First-principles data

Calculations on Cl$_3$ErNSm (C2/m) with r²SCAN+rVV10 yield a splitting of the top two valence bands of 0.56 eV.
With r2SCAN meta-GGA, we obtain for MgGaSn2 (P4/mmm) an average volume per atom of 23 Å³ per atom.
With r²SCAN+rVV10, we obtain for the potassium lead chloride K$_2$PbCl$_8$ (C2/m) a density-of-states mass of conduction electrons of 6.2 m_0, an effective density of states for electrons at T = 300 K of 3.9e+20 cm⁻³, an energy difference between the first and second conduction bands of 1.51 eV, a hole mass of 13 m_0, a hole DOS mass m$_{dh}$ of 10 m_0 and an effective density of states in the valence band at 300 K of 8.1e+20 cm⁻³.
Calculations on intermetallic LaAgGa (C2/m) with r2SCAN meta-GGA yield a n(La 5d) per atom summed over filled states of 2.1, a DOS-weighted average of E − E$_F$ over occupied La 5d states of -2.04 eV, a n(La 4f) per atom summed over filled states of 0.2, a DOS-weighted average of E − E$_F$ over occupied La 4f states of -1.53 eV, a n(Ag 4d) per atom summed over filled states of 9.7 and a DOS-weighted average of E − E$_F$ over occupied Ag 4d states of -5.07 eV.
With r2SCAN meta-GGA, we obtain for Y3Al3Si2 (Cmcm) an average volume per atom of 22 Å³ per atom.
Calculations on the barium nickel silicide BaNi$_3$Si$_2$ (C2/m) with HSE06 hybrid DFT yield a computed energy band gap of 0.0 eV.
With r2SCAN meta-GGA, we obtain for intermetallic Pd$_6$GaSn (P4/mmm) a n(Pd 4d) per atom summed over filled states of 9.3, a DOS-weighted average of E − E$_F$ over occupied Pd 4d states of -2.65 eV, a n(Ga 4s) per atom summed over filled states of 1.2, a DOS-weighted average of E − E$_F$ over occupied Ga 4s states of -6.30 eV, a n(Ga 4p) per atom summed over filled states of 1.9 and a DOS-weighted average of E − E$_F$ over occupied Ga 4p states of -3.78 eV.
Calculations on ordered Rb$_{0.5}$Li$_{0.5}$BiSe$_2$ (Cmcm) with r²SCAN+rVV10 yield a ⟨V$_{Bader}$⟩(Rb) of 27.6 Å^3, a ⟨V$_{Bader}$⟩(Li) of 3.5 Å^3, a ⟨V$_{Bader}$⟩(Bi) of 24.2 Å^3 and a ⟨V$_{Bader}$⟩(Se) of 36.5 Å^3.
With r²SCAN+U, we obtain for ordered Ba$_{0.25}$Sr$_{0.75}$Cu$_2$B$_2$O$_6$ (P222) an average net Bader charge per Ba atom of 1.66 e, an average net Bader charge per Sr atom of 1.69 e, an average net Bader charge per Cu atom of 1.18 e, an average net Bader charge per B atom of 2.41 e and an average net Bader charge per O atom of -1.48 e.
Calculations on Ti2V3Ni (R-3m) with r2SCAN meta-GGA yield an orbital-resolved DOS at E$_F$ for Ti 3d (eV⁻¹ per Ti atom) of 0.74, an orbital-resolved DOS at E$_F$ for V 3d (eV⁻¹ per V atom) of 0.94 and an orbital-resolved DOS at E$_F$ for Ni 3d (eV⁻¹ per Ni atom) of 0.52.
With r2SCAN meta-GGA, we obtain for intermetallic YMg$_2$Au$_3$ (P-3m1) an ε$_2$^inter(3 eV) of 7.5 and an ε$_2$^inter(5 eV) of 4.3.
With r2SCAN meta-GGA, we obtain for As$_2$K$_2$O$_6$Sn (P-3m1) an As–O nearest-neighbor distance of 1.78 Å, a Sn–O nearest-neighbor distance of 2.10 Å and a K–O nearest-neighbor distance of 2.91 Å.